Crystal & Symmetry & Theory & Remark & Energy of mixing from NaPtPS4 and NaPtPO4 in the I4/mcm structure [meV/atom] \\
\hline
Na2Pt2P2S7O & Cm & r²SCAN & doubtful: the cell and its end members may not have kept one structure & 13.10 \\